Calculated properties

Formula  Symmetry  System  Method  Remark  Result  experimental value
dinickel boride  I4/mcm, No. 140  +2.4% [001] uniaxial strain, lateral dimensions fixed  PET-OMAD-S (machine-learned potential)  without LO-TO splitting  highest zone-center phonon frequency 476 cm⁻¹  -
D019 Fe3Sn  P6_3/mmc, No. 194  +1.2% isotropic strain within the (0001) plane  DFT (r2SCAN)  -  lowest optical phonon at the zone centre (negative if imaginary) 95.01 cm⁻¹  -
MgLa2  P4/mmm, No. 123  -  DFT-PBEsol  -  volume 31.3 Å³ per atom  -
Zr2Sb  P4/nmm, No. 129  -  r2SCAN+D3(BJ)+SOC  -  density of states within about 0.4 eV of the Fermi level 0.619 states/eV per atom  -
Al2BiSbTe4  P2/m, No. 10  at 3 gigapascals  MACE-MPA-0 (machine-learned potential)  -  volume 26.8 Å³ per atom  -
Ca5Te3SSe  Cm, No. 8  cell parameters taken from Sr5Te3SSe  DFT (r2SCAN)  without LO-TO splitting  highest zone-center phonon frequency 202 cm⁻¹  -
BaSrAuSb  F-43m, No. 216  -  PET-MAD-S 1.6 (machine-learned potential)  -  bulk modulus 36 GPa  -
Hf3ZrC4  P4/mmm, No. 123  -  DFT-PBEsol  -  resistivity at 300 K 15.3 μΩ cm  -
monoclinic arsenic telluride  -  ε_[001] = -4.5%, uniaxial  r2SCAN+D3(BJ)+SOC  -  energy relative to the unstrained cell 6.924 meV/atom; uniaxial stress, positive in tension -1.671 GPa  -
B3 beryllium telluride  -  ε_[001] = -1.5%, uniaxial  TM  -  energy relative to the unstrained cell 1.174 meV/atom; uniaxial stress, positive in tension -1.120 GPa  -
ScGa2AlN4  Cmmm, No. 65  +3% isotropic strain within the (010) plane  DFT (r2SCAN)  -  lattice constant a 6.210 Å; lattice constant b 8.271 Å; lattice constant c 3.112 Å; density 5.556 g/cm³; mean distance to the nearest neighbour 2.043 Å; shortest distance from Ga to its first shell of neighbours 2.069 Å  -
orthorhombic barium titanate  -  +3.38% [100]/[001] shear strain  DFT-PBEsol  -  static dielectric constant 51.5  unstrained BaTiO3 (orthorhombic perovskite, Amm2): static permittivity = 800 (213 to 268 K, approximate, below 100 MHz)
Zn5S2Se3  Imm2, No. 44  -  PET-MAD-S 1.6 (machine-learned potential)  without LO-TO splitting  highest zone-center phonon frequency 320 cm⁻¹  -
VNbCSn  P-3m1, No. 164  -  DFT-PBEsol  -  bulk modulus 167 GPa  -
Ge5C3  Cm  -1% biaxial strain in the (001) plane  r2SCAN+SOC  -  density of states within about 0.2 eV of the Fermi level 0.110 states/eV per atom  -
AgBSe2  Cc  at 4 GPa  DFT-PBEsol  -  lowest optical phonon at the zone centre (negative if imaginary) 47.97 cm⁻¹  -